Relaxed structures from a DFT study of interstitial O near the interface of amorphous HfO2 on amorphous Al2O3

They can include metastable forms and reference structures, such as a clean host or a free molecule. Learned potentials proposed many of the starting structures, and made any amorphous part.

A periodic cell (Al104Hf80O317), relaxed in HSE06:
501
Lattice="11 11 0 -11 11 0 0 0 23.3476" pbc="T T T"
Al -3.239 5.721 -0.001
Al 3.262 7.228 0.019
Al 3.314 18.198 0.015
O 0.761 4.533 0.162
O 0.763 15.571 0.165
Hf 0.04 17.59 0.242
Hf -0.004 6.532 0.337
Hf 1.198 20.536 0.341
Hf -6.272 13.291 0.42
Hf 4.693 13.283 0.447
O -1.301 3.047 0.52
O 3.692 5.519 0.541
Hf 1.307 9.738 0.462
O -8.574 11.194 0.522
O 2.519 11.357 0.545
O -1.294 14.093 0.515
O 3.766 16.503 0.532
O -3.937 7.244 0.612
O 7.109 7.29 0.589
Hf -2.773 12.81 0.774
Hf 8.173 12.84 0.795
Hf -6.492 10.015 0.98
Hf 4.549 10.015 0.984
O 1.679 7.734 1.13
Hf -2.988 8.94 1.078
Hf 8.068 8.954 1.089
O -0.953 19.256 1.149
O -1.069 8.114 1.192
O 1.735 18.641 1.157
O 4.399 7.841 1.348
O -6.592 7.861 1.34
O -2.412 10.963 1.505
O 8.578 10.984 1.466
O -3.528 4.986 1.608
O -3.551 16.021 1.583
O 1.022 1.953 1.682
O 1.06 13.05 1.737
O -4.707 9.836 1.831
O 6.318 9.818 1.844
Hf -5.648 5.841 1.856
Hf 5.328 5.839 1.852
O -5.949 14.771 1.929
O 5.06 14.763 1.95
O -0.816 5.585 2.013
O -6.589 12.151 1.988
O -0.834 16.687 2.011
O 4.482 12.139 2.053
Hf 0.079 3.746 2.181
Hf 0.076 14.84 2.167
O 0.857 20.899 2.337
O 0.718 10.02 2.365
O 3.268 9.941 2.519
O -7.592 9.95 2.645
O -3.933 12.77 2.59
O 7.108 12.784 2.627
Hf -8.632 11.743 2.763
Hf 2.393 11.839 2.787
O 1.623 4.436 3.082
Hf 2.873 7.992 3.061
Hf -0.399 8.466 3.15
O 1.62 15.479 3.099
Hf 2.891 19.009 3.068
Hf -0.349 19.376 3.148
O 8.45 9.047 3.171
O -2.577 9.055 3.182
Hf -2.567 5.271 3.349
O 3.873 6.27 3.318
Hf -2.584 16.287 3.318
O 3.897 17.291 3.317
Hf -3.606 10.915 3.378
Hf 7.403 10.909 3.384
O -4.399 6.471 3.505
O -1.455 14.525 3.538
O -4.421 17.48 3.494
O -1.445 3.487 3.556
Hf -5.682 13.642 3.644
O 1.12 7.298 3.667
Hf 5.343 13.665 3.665
O 1.166 18.241 3.708
O -7.49 12.835 4.136
O -1.579 6.983 4.167
O 3.524 12.881 4.158
O -1.584 17.978 4.185
O -3.899 3.963 4.345
O -3.911 14.973 4.322
O -2.014 11.591 4.481
O 8.991 11.565 4.487
O -9.714 11.865 4.456
O 1.313 11.89 4.48
Hf 2.64 5.122 4.633
O -6.464 15.23 4.611
O 4.542 15.257 4.613
Hf 2.637 16.168 4.637
Hf -3.53 7.94 4.742
Hf 7.471 7.938 4.739
O 6.379 9.759 4.741
O -4.623 9.759 4.751
O -7.748 8.537 4.943
O 3.267 8.596 4.89
O -0.257 9.194 5.014
Hf -2.598 13.53 5.046
O -0.235 20.172 4.986
O -4.529 12.565 5.132
O 6.482 12.552 5.146
Hf 8.411 13.506 5.06
Hf -0.209 11.145 5.493
Hf 10.789 11.113 5.495
O 1.916 3.499 5.587
O 1.93 14.528 5.598
Hf -5.27 16.559 5.647
Hf -5.266 5.564 5.658
O -3.233 6.037 5.74
O -3.246 17.042 5.742
O -5.218 7.589 5.887
O 5.775 7.59 5.877
O 1.344 6.06 6.026
Hf -6.34 9.283 6.029
Hf 4.664 9.291 6.026
O -0.925 5.088 6.126
Hf -0.459 7.188 6.066
O -6.806 11.265 6.088
O 4.196 11.272 6.088
Hf -8.354 12.622 6.108
Hf 2.653 12.647 6.125
O -0.927 16.107 6.145
O 1.343 17.066 6.055
Hf -0.461 18.193 6.086
O -0.703 2.081 6.189
O -2.422 8.592 6.243
O 8.581 8.607 6.23
O -0.702 13.103 6.187
O 3.82 5.882 6.452
O 3.827 16.881 6.476
O -9.576 11.019 6.837
O 1.423 11.034 6.845
O -2.879 3.174 6.915
O -2.883 14.188 6.905
Hf 0.644 4.125 7.02
O -6.641 13.815 7.005
O 4.369 13.818 7.006
Hf 0.648 15.14 7.026
Hf -5.336 12.242 7.189
Hf 5.67 12.24 7.192
O 0.928 8.211 7.308
O 0.924 19.213 7.323
O -1.093 10.642 7.407
O 9.912 10.625 7.415
O -4.703 5.009 7.529
Hf -2.554 5.112 7.482
O -3.262 11.832 7.5
O 7.744 11.82 7.509
O -4.715 16.011 7.523
Hf -2.562 16.122 7.487
Hf -3.066 9.843 7.58
Hf 7.937 9.834 7.59
Hf 2.554 6.957 7.658
O -5.107 10.125 7.691
O 5.895 10.121 7.688
Hf 2.559 17.963 7.665
O 1.608 2.422 7.839
O -7.29 8.699 7.841
O 3.707 8.695 7.827
O 1.61 13.435 7.845
O -1.382 6.917 7.852
O -1.406 17.939 7.861
Hf -1.561 1.797 8.09
Hf -1.569 12.809 8.084
O -0.919 3.806 8.421
O 1.518 5.329 8.393
Hf 0.646 9.942 8.362
O -0.924 14.815 8.425
O 1.514 16.341 8.41
Hf 0.652 20.94 8.376
Hf -6.104 15.028 8.631
Hf 4.901 15.032 8.634
O -7.125 11.791 8.673
O 3.874 11.789 8.674
O 6.011 13.349 8.934
O -4.991 13.352 8.933
O 4.13 5.892 9.305
O 4.137 16.892 9.314
O 0.001 0.809 9.377
O -2.607 9.235 9.367
O 8.393 9.237 9.381
Hf -6.712 9.93 9.424
Hf 4.282 9.923 9.418
O 0 11.815 9.373
O -2.609 5.481 9.531
O -2.613 16.486 9.537
Hf -8.78 12.657 9.62
Hf 2.217 12.653 9.621
O 3.197 3.509 9.684
O -8.869 10.34 9.749
O 2.126 10.337 9.742
O 3.199 14.507 9.682
Hf -1.567 7.328 9.858
O 2.238 7.303 9.915
O -0.001 8.678 9.914
Hf -1.568 18.332 9.872
O 2.254 18.307 9.932
O 0.004 19.677 9.924
O -2.114 2.178 9.997
O -5.21 8.459 10.02
O 5.788 8.454 10.013
O -2.118 13.184 9.995
Hf 2.201 5.229 10.286
Hf 2.213 16.226 10.292
O -5.145 10.943 10.432
O 5.845 10.936 10.433
Hf -1.408 4.055 10.521
Hf -1.41 15.062 10.527
O 0.797 3.793 10.559
O 0.798 14.806 10.573
O -5.378 14.981 10.789
O 5.619 14.976 10.786
Hf -6.465 7.144 10.873
Hf 4.539 7.135 10.868
Hf -5.407 12.89 10.881
Hf 5.585 12.885 10.877
O -0.478 6.044 11.007
O -0.487 17.048 11.024
Hf -3.748 9.6 11.066
Hf 7.243 9.596 11.073
O 3.632 8.949 11.227
O -7.361 8.961 11.237
Hf -0.806 0.848 11.304
Hf 1.518 8.886 11.348
Hf -0.809 11.855 11.298
O -7.288 12.494 11.256
O 3.703 12.494 11.256
Hf 1.527 19.887 11.359
O -2.624 7.863 11.488
O -2.629 18.863 11.499
O 1.284 1.448 11.587
O 1.278 12.454 11.59
O -2.755 11.275 11.762
O 8.245 11.266 11.761
O -2.761 4.419 12.034
Al -4.487 4.748 12.044
O 3.212 5.949 12.005
O -4.857 6.488 12.014
O 6.14 6.489 12.02
O -2.757 15.43 12.044
O 3.212 16.949 12.013
O -0.829 2.707 12.114
O -0.018 10.117 12.098
O -0.834 13.71 12.113
Al -4.484 15.747 12.054
O -0.012 21.112 12.105
Al 0.875 3.176 12.226
Al 0.869 14.181 12.236
Al -8.265 12.204 12.736
Al 2.729 12.207 12.738
O -4.541 13.071 12.702
O 6.456 13.053 12.694
Al -0.255 6.262 12.764
O 1.111 7.441 12.82
Al -0.257 17.266 12.778
O 1.113 18.44 12.831
Al -3.514 7.315 12.965
O -4.159 9.082 12.993
O 6.83 9.077 13
Al -3.519 18.314 12.977
O 0.648 4.771 13.097
O 0.636 15.771 13.12
O -8.874 10.453 13.218
O 2.117 10.456 13.216
Al -2.889 12.322 13.324
Al 8.105 12.308 13.322
O 2.232 2.898 13.366
O 2.23 13.903 13.373
O -1.936 6.311 13.548
Al 2.736 6.598 13.624
O -1.937 17.323 13.567
Al 2.735 17.599 13.633
O -6.761 11.644 13.663
O 4.234 11.634 13.653
O -1.18 11.733 13.671
O 9.82 11.724 13.664
O -4.432 4.58 13.834
O -4.424 15.594 13.846
Al -2.642 4.52 13.948
Al 0.329 10.665 13.866
Al 0.333 21.657 13.873
O -7.468 8.191 13.997
O 3.525 8.19 14.001
Al -2.637 15.534 13.967
Al -5.378 12.539 14.204
Al 5.617 12.526 14.193
O -2.387 2.787 14.281
Al -7.429 10.012 14.267
Al 3.561 10.012 14.263
O -2.378 13.8 14.288
O 4.366 5.866 14.485
O 7.011 11.449 14.52
O -3.985 11.46 14.518
O 4.364 16.865 14.48
Al 1.508 4.068 14.674
O -4.254 7.295 14.724
O 6.742 7.297 14.742
Al -4.174 9.695 14.659
Al 6.822 9.684 14.668
Al 1.507 15.078 14.689
O 0.852 1.18 14.891
Al -0.795 2.095 14.898
O 0.851 12.19 14.893
Al -0.793 13.106 14.911
Al -6.114 7.527 15.016
Al 4.881 7.529 15.024
O 1.941 5.817 15.061
Al -5.613 15.615 15.125
Al 5.373 15.6 15.108
O 1.943 16.826 15.081
O -0.194 9.623 15.195
O -0.193 20.617 15.206
O -0.188 3.787 15.314
O -5.828 9.49 15.29
O 5.162 9.493 15.291
O -5.771 13.812 15.383
O 5.207 13.795 15.367
O -0.181 14.796 15.351
O -2.784 9.166 15.616
O 8.216 9.153 15.62
O -2.597 5.178 15.775
O -7.944 10.791 15.782
O 3.049 10.796 15.78
O -2.592 16.19 15.797
Al -2.81 7.288 15.874
Al -2.802 18.275 15.888
O 2.385 3.176 15.987
Al -8.819 12.326 16.039
Al 2.179 12.334 16.043
O 2.389 14.186 15.998
O -1.037 7.058 16.177
O -1.029 18.06 16.207
Al -1.687 10.406 16.343
Al 9.314 10.39 16.345
O -1.375 12.202 16.317
O 9.623 12.186 16.304
Al -0.792 5.151 16.403
Al -0.77 16.166 16.439
Al 0.035 8.436 16.48
Al 0.044 19.438 16.5
O -6.698 7.349 16.68
O 4.32 7.348 16.689
Al 2.229 6.218 16.797
Al 2.252 17.24 16.817
O -5.157 15.874 16.882
O 5.836 15.859 16.857
Al -6.653 10.313 17
Al 4.342 10.294 16.987
O 1.603 7.889 17.134
Al 5.482 13.399 17.139
O 1.613 18.909 17.15
Al -5.493 13.416 17.155
Al -3.381 4.602 17.293
O 0.691 5.453 17.315
O -5.713 11.745 17.29
O 5.269 11.73 17.302
O 7.228 13.81 17.331
Al -3.37 15.655 17.341
O -3.75 13.843 17.382
O 0.707 16.488 17.361
O -3.674 7.165 17.455
Al 8.496 12.627 17.55
O -3.642 18.145 17.491
O -0.645 9.696 17.614
O 8.007 10.949 17.605
O -2.982 10.963 17.613
Al -2.488 12.642 17.579
O -0.648 20.691 17.627
O -8.517 12.534 17.747
Al 2.539 3.367 17.776
Al -5.4 7.637 17.803
Al 5.622 7.622 17.815
O 2.464 12.541 17.752
Al 2.527 14.382 17.79
O -1.44 4.296 17.892
O 3.172 5.165 17.879
O -1.436 15.368 17.934
O 3.187 16.174 17.901
O 5.53 9.341 18.022
O -5.461 9.354 18.034
O -8.033 10.067 18.204
O 2.959 10.057 18.197
Al 4.881 4.986 18.444
O -6.602 14.171 18.41
O 4.402 14.168 18.406
Al 4.908 15.979 18.441
Al 2.119 8.64 18.657
Al -4.093 10.226 18.716
Al 6.879 10.232 18.707
Al 2.116 19.656 18.676
O 1.156 3.509 18.933
Al 0.115 4.976 18.973
O -3.419 5.076 19.021
O 1.152 14.537 18.957
Al 0.139 16.045 19.044
O -1.891 2.026 19.123
O -1.842 13.03 19.145
O -3.394 16.112 19.083
O -5.66 6.584 19.162
O 5.301 6.586 19.176
Al -3.043 6.922 19.212
Al -0.294 10.36 19.23
Al 2.705 11.502 19.245
Al -0.302 21.374 19.23
O -1.306 6.719 19.264
Al -8.304 11.508 19.251
Al -2.998 17.952 19.28
O -3.297 8.83 19.492
O 7.645 8.841 19.513
O -1.277 17.883 19.506
Al -2.208 3.81 19.564
O 0.635 8.906 19.61
O -10.135 11.625 19.567
O 0.886 11.595 19.591
Al -2.191 14.818 19.586
O 0.681 19.985 19.665
O 1.11 6.194 19.892
O 3.066 18.926 19.933
O 3.024 7.937 19.962
O 1.116 17.26 19.959
O -4.255 11.412 20.104
O 6.704 11.422 20.086
Al 1.005 2.298 20.202
Al -0.082 7.432 20.196
Al 1.024 13.294 20.199
O -8.244 13.004 20.286
O 2.771 12.998 20.27
O -5.667 15.447 20.271
O 5.352 15.445 20.268
O -1.508 10.753 20.409
O 9.451 10.771 20.384
Al -7.035 14.235 20.413
Al 3.977 14.231 20.395
Al 0.002 18.559 20.45
O -0.759 4.206 20.529
O -7.203 10.659 20.531
O 3.796 10.653 20.529
Al 8.259 12.268 20.526
O -0.77 15.272 20.543
Al -2.674 12.236 20.563
Al 2.644 6.337 20.789
O 7.82 14.027 20.85
Al 2.692 17.329 20.772
O -3.155 14.007 20.863
Al -5.272 6.099 20.982
Al 5.693 6.099 20.989
O -3.711 6.966 20.97
O -3.752 17.972 21.01
O 2.963 4.571 21.148
Al -7.005 8.897 21.128
Al 3.98 8.906 21.146
O 2.992 15.562 21.119
Al -3.715 8.714 21.204
Al 7.247 8.711 21.222
Al -5.689 11.296 21.243
Al 5.294 11.313 21.254
O -5.93 13.259 21.428
O 5.062 13.253 21.429
O -5.316 9.367 21.484
O 5.668 9.381 21.53
Al -4.598 14.487 21.638
Al 6.381 14.493 21.644
O -6.665 6.989 21.707
O 4.295 6.994 21.724
O 0.506 2.438 21.915
O -0.47 7.767 21.931
O 0.532 13.531 21.89
Al 9.546 10.627 22.129
O -0.012 9.09 22.223
Al -1.287 10.554 22.17
O 0.052 19.102 22.156
O -2.403 11.977 22.322
O 8.485 12.015 22.298
Al -0.62 14.918 22.348
Al -0.625 3.872 22.356
O -4.604 5.101 22.402
O 1.863 6.461 22.412
O 8.382 9.321 22.437
O -4.629 16.095 22.412
O 1.95 17.391 22.418
O -2.661 9.362 22.466
O -1.568 16.563 22.731
O -1.573 5.49 22.754
O -7.866 8.996 22.771
O 3.169 9.051 22.807
Al 2.497 4.597 22.915
O -10.924 10.966 22.88
Al 2.519 15.624 22.898
O 0.151 11.231 23.042
O -5.808 11.388 23.019
O 5.215 11.4 23.036
O -8.145 13.837 23.235
O 2.854 13.888 23.247
Al 1.381 1.596 23.288
Al 1.34 12.684 23.312
O -4.336 13.706 23.287
O 6.617 13.736 23.306
Al -3.243 16.754 23.319

A periodic cell (Al104Hf80O317, charge -1, net moment 1 μB), relaxed in HSE06:
501
Lattice="11 11 0 -11 11 0 0 0 23.3476" pbc="T T T"
Al -3.279 5.678 0.017
Al 3.244 7.248 0.027
Al 3.315 18.21 0.017
O 0.743 4.56 0.134
Hf -0.05 6.585 0.203
O 0.765 15.588 0.173
Hf 0.034 17.602 0.244
Hf 1.207 20.559 0.344
Hf 1.295 9.759 0.432
Hf -6.262 13.29 0.415
Hf 4.693 13.285 0.449
O -1.262 2.967 0.549
O 3.681 5.538 0.546
O -8.575 11.215 0.511
O -1.282 14.102 0.523
O 3.757 16.519 0.543
O -3.943 7.229 0.607
O 7.081 7.279 0.593
O 2.538 11.381 0.556
Hf -2.748 12.797 0.769
Hf 8.174 12.82 0.798
Hf -6.487 10.02 0.991
Hf 4.537 10.026 0.989
O 1.671 7.747 1.132
Hf -2.985 8.925 1.07
Hf 8.046 8.945 1.093
O -1.09 8.102 1.197
O 1.725 18.658 1.158
O -0.98 19.245 1.155
O -6.599 7.867 1.354
O 4.392 7.854 1.354
O -2.421 10.956 1.525
O 8.567 10.968 1.471
O -3.592 4.974 1.631
O -3.554 16.022 1.588
O 1.052 1.984 1.69
Hf 5.322 5.854 1.846
O -4.711 9.826 1.84
O 1.099 13.091 1.775
Hf -5.659 5.844 1.871
O 6.31 9.816 1.854
O -5.949 14.775 1.92
O -0.872 5.584 2.004
O -6.582 12.149 1.985
O 5.037 14.763 1.953
O -0.844 16.692 2.015
O 4.5 12.15 2.064
Hf 0.064 3.788 2.163
Hf 0.077 14.856 2.177
O 0.83 20.925 2.328
O 0.732 9.999 2.388
O -7.618 9.957 2.637
O 3.297 9.956 2.554
O -3.92 12.774 2.604
O 7.12 12.79 2.638
Hf -8.632 11.767 2.763
Hf 2.401 11.838 2.796
O 1.62 4.447 3.078
Hf 2.862 8.005 3.05
Hf -0.38 8.434 3.126
O 1.609 15.522 3.113
Hf 2.882 19.015 3.074
Hf -0.364 19.403 3.145
O -2.572 9.048 3.185
O 8.44 9.049 3.178
Hf -2.561 5.277 3.333
O 3.873 6.286 3.317
Hf -2.585 16.294 3.321
O 3.892 17.301 3.335
Hf -3.597 10.908 3.365
Hf 7.395 10.908 3.389
O -4.404 6.479 3.522
O -1.456 14.532 3.545
O -4.423 17.487 3.496
O -1.445 3.495 3.56
Hf -5.674 13.655 3.64
O 1.133 7.268 3.687
Hf 5.343 13.667 3.663
O 1.149 18.274 3.716
O -7.482 12.843 4.136
O -1.579 6.981 4.179
O 3.527 12.884 4.168
O -1.585 17.988 4.188
O -3.916 14.977 4.323
O -3.903 3.968 4.353
O -2.017 11.588 4.491
O 8.989 11.568 4.489
O -9.708 11.873 4.46
O 1.316 11.889 4.49
Hf 2.627 5.145 4.618
O -6.471 15.243 4.6
O 4.547 15.259 4.618
Hf 2.648 16.164 4.649
Hf -3.521 7.945 4.745
Hf 7.469 7.939 4.745
O -4.617 9.765 4.759
O 6.376 9.76 4.753
O -7.744 8.551 4.944
O 3.262 8.587 4.897
O -0.253 9.179 5.005
Hf -2.599 13.528 5.042
O -0.245 20.186 4.992
O 6.478 12.551 5.149
Hf 8.41 13.515 5.051
O -4.537 12.584 5.15
Hf -0.211 11.127 5.483
Hf 10.789 11.126 5.496
O 1.921 3.512 5.585
O 1.928 14.526 5.601
Hf -5.275 16.56 5.644
Hf -5.256 5.571 5.655
O -3.246 17.04 5.738
O -3.231 6.046 5.756
O -5.215 7.595 5.897
O 5.774 7.589 5.884
O 1.345 6.061 6.039
Hf -6.332 9.289 6.029
Hf 4.656 9.287 6.025
O -0.923 5.089 6.128
Hf -0.456 7.193 6.062
O -6.807 11.272 6.096
O 4.19 11.27 6.095
Hf -8.352 12.634 6.105
Hf 2.646 12.641 6.125
O -0.92 16.112 6.141
O 1.352 17.071 6.058
Hf -0.451 18.198 6.077
O -0.699 2.088 6.189
O 8.578 8.607 6.238
O -0.7 13.098 6.184
O -2.417 8.596 6.252
O 3.821 5.881 6.461
O 3.835 16.879 6.487
O -9.575 11.028 6.84
O 1.422 11.03 6.848
O -2.875 3.175 6.913
O -2.874 14.192 6.902
Hf 0.648 4.131 7.018
O -6.643 13.823 7.005
O 4.364 13.817 7.007
Hf 0.649 15.144 7.027
Hf 5.668 12.242 7.187
Hf -5.333 12.251 7.184
O 0.931 8.213 7.314
O 0.932 19.219 7.321
O -1.091 10.642 7.406
O 9.91 10.632 7.415
O -4.701 5.006 7.53
Hf -2.55 5.115 7.481
O -3.259 11.837 7.503
O 7.741 11.824 7.511
O -4.712 16.013 7.521
Hf -2.558 16.125 7.481
Hf -3.067 9.848 7.581
Hf 7.933 9.839 7.59
Hf 2.556 6.956 7.661
O -5.107 10.134 7.697
O 5.891 10.125 7.693
Hf 2.566 17.966 7.67
O 1.613 2.429 7.839
O -7.286 8.702 7.845
O 3.707 8.696 7.833
O 1.606 13.435 7.849
O -1.377 6.918 7.855
O -1.394 17.939 7.857
Hf -1.564 1.802 8.085
Hf -1.561 12.81 8.076
O -0.917 3.807 8.422
O 1.518 5.332 8.402
Hf 0.646 9.941 8.363
O -0.92 14.818 8.423
O 1.516 16.344 8.413
Hf 0.654 20.945 8.371
Hf -6.105 15.035 8.626
Hf 4.898 15.035 8.624
O -7.124 11.8 8.685
O 3.873 11.795 8.683
O -4.991 13.359 8.931
O 6.01 13.353 8.929
O 4.127 5.895 9.305
O 4.135 16.894 9.314
O 0.004 0.813 9.377
O -2.605 9.238 9.368
O 8.393 9.236 9.379
Hf -6.712 9.937 9.424
Hf 4.282 9.927 9.418
O 0.001 11.814 9.375
O -2.607 5.482 9.533
O -2.609 16.489 9.532
Hf -8.783 12.662 9.622
Hf 2.213 12.655 9.624
O 3.201 3.511 9.691
O -8.869 10.341 9.749
O 2.125 10.338 9.744
O 3.2 14.507 9.685
Hf -1.563 7.328 9.856
O 2.244 7.304 9.929
O 0.001 8.677 9.918
Hf -1.564 18.334 9.866
O 2.258 18.309 9.938
O 0.007 19.678 9.921
O -2.113 2.177 9.996
O -5.209 8.461 10.021
O 5.787 8.456 10.013
O -2.113 13.186 9.991
Hf 2.199 5.227 10.292
Hf 2.214 16.225 10.294
O -5.145 10.946 10.437
O 5.845 10.938 10.436
Hf -1.407 4.053 10.518
Hf -1.409 15.062 10.522
O 0.801 3.78 10.555
O 0.8 14.802 10.572
O -5.378 14.986 10.788
O 5.616 14.979 10.784
Hf -6.467 7.148 10.873
Hf 4.533 7.139 10.867
Hf -5.416 12.895 10.878
Hf 5.575 12.889 10.871
O -0.471 6.039 11.001
O -0.481 17.048 11.019
Hf -3.748 9.6 11.066
Hf 7.243 9.594 11.07
O -7.359 8.965 11.239
O 3.634 8.956 11.23
Hf -0.807 0.848 11.301
Hf -0.812 11.857 11.297
O -7.294 12.492 11.264
O 3.697 12.494 11.261
Hf 1.519 8.89 11.352
Hf 1.529 19.889 11.359
O -2.622 7.863 11.487
O -2.625 18.863 11.496
O 1.279 1.441 11.592
O 1.274 12.452 11.594
O -2.757 11.278 11.759
O 8.246 11.264 11.757
O -2.764 4.413 12.028
Al -4.488 4.751 12.038
O 3.218 5.946 12.007
O -4.857 6.492 12.013
O 6.14 6.494 12.016
O -2.756 15.432 12.038
Al -4.483 15.753 12.049
O 3.216 16.947 12.016
O -0.83 2.706 12.114
O -0.024 10.117 12.099
O -0.836 13.713 12.112
O -0.017 21.108 12.104
Al 0.874 3.171 12.224
Al 0.867 14.181 12.236
Al -8.27 12.2 12.741
Al 2.723 12.205 12.741
O 6.449 13.046 12.688
O -4.551 13.068 12.701
Al -0.252 6.258 12.76
O 1.112 7.439 12.818
Al -0.254 17.266 12.774
O 1.116 18.439 12.831
Al -3.51 7.315 12.965
O -4.154 9.083 12.995
O 6.834 9.077 12.998
Al -3.516 18.315 12.974
O 0.655 4.77 13.086
O 0.637 15.77 13.118
O -8.876 10.444 13.214
O 2.112 10.451 13.213
Al -2.896 12.323 13.321
Al 8.1 12.303 13.317
O 2.23 2.894 13.364
O 2.227 13.902 13.374
O -1.934 6.304 13.537
Al 2.74 6.594 13.625
O -1.933 17.321 13.563
Al 2.739 17.596 13.637
O -6.773 11.644 13.678
O 4.224 11.634 13.661
O -1.186 11.733 13.669
O 9.817 11.719 13.661
O -4.435 4.579 13.826
O -4.419 15.604 13.839
Al -2.644 4.516 13.941
Al 0.321 10.662 13.867
Al 0.329 21.651 13.871
O -7.466 8.187 13.999
O 3.523 8.188 13.998
Al -2.635 15.535 13.962
Al -5.385 12.538 14.209
Al 5.613 12.523 14.19
O -2.394 2.781 14.276
Al -7.435 10.006 14.271
Al 3.555 10.008 14.263
O -2.382 13.801 14.283
O 4.37 5.871 14.483
O 7.007 11.447 14.515
O -3.987 11.461 14.515
O 4.364 16.867 14.489
Al 1.509 4.059 14.671
O -4.249 7.293 14.724
O 6.746 7.298 14.739
Al -4.172 9.698 14.661
Al 6.821 9.682 14.667
Al 1.505 15.071 14.69
O 0.852 1.17 14.887
Al -0.799 2.088 14.891
O 0.846 12.186 14.889
Al -0.799 13.103 14.91
Al -6.109 7.53 15.022
Al 4.883 7.533 15.023
O 1.945 5.806 15.053
Al -5.606 15.625 15.122
Al 5.378 15.601 15.108
O 1.941 16.821 15.081
O -0.198 9.621 15.199
O -0.196 20.611 15.205
O -0.193 3.78 15.293
O -5.826 9.489 15.288
O 5.16 9.491 15.283
O -0.186 14.794 15.347
O -5.77 13.828 15.37
O 5.205 13.798 15.359
O -2.785 9.167 15.62
O 8.214 9.152 15.62
O -2.604 5.173 15.765
O -7.962 10.764 15.789
O 3.033 10.777 15.78
O -2.594 16.19 15.794
Al -2.811 7.287 15.879
Al -2.803 18.274 15.89
O 2.379 3.161 15.984
Al -8.821 12.31 16.043
Al 2.171 12.321 16.045
O 2.381 14.175 15.999
O -1.038 7.053 16.162
O -1.03 18.059 16.207
Al 9.312 10.387 16.346
O -1.382 12.202 16.316
O 9.621 12.181 16.299
Al -0.803 5.136 16.391
Al -1.685 10.405 16.351
Al -0.777 16.162 16.438
Al 0.031 8.431 16.486
Al 0.044 19.437 16.503
O -6.681 7.368 16.687
O 4.333 7.356 16.687
Al 2.211 6.204 16.792
Al 2.236 17.232 16.82
O -5.152 15.872 16.881
O 5.844 15.856 16.853
Al -6.645 10.305 16.999
Al 4.329 10.28 16.99
O 1.602 7.878 17.126
Al -5.497 13.423 17.142
Al 5.472 13.39 17.13
O -5.732 11.756 17.224
O 1.613 18.906 17.151
Al -3.371 4.577 17.289
O 0.681 5.431 17.292
O 5.248 11.724 17.277
O 7.217 13.792 17.326
Al -3.367 15.646 17.342
O -3.752 13.837 17.38
O 0.696 16.485 17.364
O -3.666 7.168 17.463
Al 8.498 12.624 17.549
O -3.64 18.144 17.493
O -0.64 9.698 17.618
O 8.005 10.945 17.602
O -2.98 10.958 17.618
Al -2.49 12.637 17.587
O -0.646 20.693 17.627
O -8.523 12.527 17.75
Al 2.534 3.361 17.774
Al -5.387 7.642 17.816
Al 5.624 7.622 17.821
O 2.453 12.529 17.752
Al 2.526 14.37 17.791
O -1.46 4.249 17.858
O 3.173 5.159 17.858
O -1.443 15.359 17.928
O 3.183 16.169 17.887
O 5.533 9.342 18.023
O -5.434 9.364 18.05
O 2.948 10.042 18.2
O -8.02 10.066 18.213
Al 4.878 4.981 18.439
O -6.603 14.168 18.404
O 4.395 14.163 18.391
Al 4.905 15.975 18.429
Al 2.105 8.619 18.663
Al -4.046 10.196 18.746
Al 6.885 10.224 18.711
Al 2.122 19.657 18.676
O 1.152 3.516 18.924
Al 0.108 5 18.966
O -3.408 5.063 19.015
O 1.149 14.533 18.958
Al 0.138 16.043 19.049
O -1.89 2.009 19.124
O -1.84 13.029 19.148
O -3.393 16.105 19.085
O -5.678 6.577 19.158
O 5.3 6.578 19.175
O -1.253 6.654 19.174
Al -2.994 6.894 19.204
Al 2.706 11.491 19.248
Al -0.299 21.375 19.233
Al -0.284 10.336 19.253
Al -8.302 11.51 19.26
Al -2.996 17.942 19.282
O -3.228 8.811 19.503
O 7.647 8.831 19.515
O -1.273 17.877 19.498
Al -2.2 3.795 19.561
O 0.62 8.869 19.604
O -10.135 11.627 19.573
O 0.895 11.582 19.607
Al -2.19 14.811 19.59
O 0.683 19.983 19.661
O 1.143 6.201 19.854
O -7.931 7.933 19.937
O 3.042 7.945 19.959
O 1.123 17.261 19.955
O -4.234 11.409 20.104
O 6.702 11.42 20.079
Al 0.997 2.311 20.2
Al -0.101 7.396 20.222
Al 1.032 13.287 20.203
O 5.358 15.435 20.248
O -8.247 13.013 20.286
O 2.78 13.001 20.258
O -5.663 15.44 20.269
O -1.488 10.762 20.426
O 9.446 10.755 20.383
Al -7.036 14.239 20.426
Al 3.98 14.234 20.398
Al 0.003 18.556 20.446
O -0.748 4.186 20.52
O -7.19 10.662 20.536
O 3.802 10.658 20.528
Al 8.257 12.258 20.526
O -0.774 15.285 20.543
Al -2.649 12.222 20.581
Al 2.648 6.35 20.781
O 7.821 14.018 20.848
Al 2.698 17.337 20.774
O -3.705 6.941 20.945
O -3.141 14 20.875
Al -5.275 6.093 20.969
Al 5.687 6.092 20.992
O -3.754 17.961 21.01
Al -6.985 8.895 21.127
O 3.002 15.572 21.121
O 2.969 4.583 21.153
Al -3.67 8.686 21.215
Al 7.242 8.699 21.222
Al 3.982 8.91 21.15
Al -5.666 11.282 21.242
Al 5.298 11.311 21.258
O -5.284 9.354 21.45
O -5.926 13.256 21.434
O 5.063 13.252 21.431
O 5.672 9.384 21.522
Al -4.588 14.478 21.642
Al 6.384 14.487 21.644
O -6.659 6.995 21.706
O 4.301 7.001 21.728
O -0.717 7.387 21.842
O 0.509 2.429 21.919
O 0.552 13.559 21.889
Al 9.536 10.607 22.128
O 0.036 19.096 22.149
Al -1.211 10.536 22.195
O 0.097 9.219 22.257
O -2.386 11.962 22.334
O 8.473 11.997 22.296
Al -0.645 3.845 22.367
O -4.646 5.094 22.399
O 1.864 6.493 22.396
O 8.37 9.305 22.443
Al -0.615 14.925 22.351
O -4.632 16.085 22.415
O 1.953 17.405 22.418
O -2.651 9.371 22.48
O -1.573 16.565 22.736
O -1.657 5.327 22.81
O -7.848 9.005 22.773
O 3.186 9.069 22.813
Al 2.487 4.62 22.915
O -10.942 10.945 22.879
Al 2.521 15.638 22.9
O -5.798 11.377 23.016
O 5.23 11.402 23.041
O 0.116 11.353 23.17
O -8.134 13.86 23.233
O 2.861 13.908 23.25
Al 1.401 1.633 23.299
Al 1.341 12.717 23.344
O -4.322 13.695 23.293
O 6.623 13.739 23.311
Al -3.248 16.747 23.325
